[r2SCAN] AgTeF6 (P-31c): wavelength (dip in reflectance) = 490 nm, reflectance (dip in reflectance) = 0.0 %
[r2SCAN] SnIrNiSc (F-43m, no. 216): wavelength (dip in reflectance) = 560 nm, reflectance (dip in reflectance) = 39 %
[r2SCAN+rVV10] La3SeS2 (Immm, no. 71): wavelength (dip in reflectance) = 520 nm, reflectance (dip in reflectance) = 17 %
[r2SCAN] RhNi4Sc5 (P4/mmm, no. 123): wavelength (dip in reflectance) = 510 nm, reflectance (dip in reflectance) = 31 %
[r2SCAN] Co3Ni (Cmmm): wavelength (dip in reflectance) = 510 nm, reflectance (dip in reflectance) = 58 %
[r2SCAN] AgPd3Mg4 (R-3m, no. 166): wavelength (dip in reflectance) = 460 nm, reflectance (dip in reflectance) = 46 %
[r2SCAN] Rh2Y (P6_3/mmc, no. 194): wavelength (dip in reflectance) = 460 nm, reflectance (dip in reflectance) = 58 %
[r2SCAN] SnGa4Pd3Ca2 (P-4m2, no. 115): wavelength (dip in reflectance) = 400 nm, reflectance (dip in reflectance) = 44 %
[r2SCAN] TiTa2W (Fm-3m): wavelength (dip in reflectance) = 530 nm, reflectance (dip in reflectance) = 42 %
[r2SCAN] PtPS (P2_13, no. 198): wavelength (dip in reflectance) = 630 nm, reflectance (dip in reflectance) = 17 %
[r2SCAN] Heusler SnHfRu2 (Fm-3m, no. 225): wavelength (dip in reflectance) = 480 nm, reflectance (dip in reflectance) = 41 %
[r2SCAN+rVV10] GaMgRb2Sb2 (Ibam, no. 72): wavelength (dip in reflectance) = 470 nm, reflectance (dip in reflectance) = 31 %